Computed values

Q: What does r2SCAN ΔSCF on r2SCAN+rVV10 geometries give for an O atom (bonded to C, and to Hf of the surface; O-C 1.27 Å, O-surface Hf 2.17 Å) of intact adsorbed W(CO)6 on clean monoclinic HfO₂(1̄11) surface (coverage 0.76 per nm²) (remark: its lab check passed, but had no case like this)?
A: The O 1s core-level binding energy (CLBE, from the surface's pre-adsorption vacuum level, aligned to one measured peak) is 536.50 eV, the oxygen 1s core-electron binding energy shift (ΔCEBE) from the same level in the substrate is 1.02 eV, the O 1s BE shift from the substrate line (initial-state part only) is 0.40 eV and the final-state contribution to the O 1s core-level shift relative to the substrate peak is 0.62 eV.

Task: estimate the HSE06 ΔSCF on r2SCAN+rVV10 geometries result for a surface O atom (bonded to Si, and to Sb of the adsorbate; 0.4 Å below the adsorbate-free surface's top heavy atom) beside the adsorbed product of the step O-Sb(NMe2)2* + H2O → O-Sb(NMe2)(OH)* + HNMe2 (earlier: Sb(NMe2)3 binds at O-H and loses NMe2 as HNMe2) on OH-terminated α-cristobalite SiO₂(101) bearing 4.9 single Si–OH groups per square nanometer (coverage 0.61 per nm²) (remark: its lab check passed, but had no case like this; the product may have lower forms; less sure, as electrons probably drifted into a level that the hole pulls down).
Answer: O 1s core-level binding energy (CLBE, from the surface's pre-adsorption vacuum level, aligned to one measured peak) 537.18 eV and oxygen 1s core-electron binding energy shift (ΔCEBE) from the same level in the substrate -0.78 eV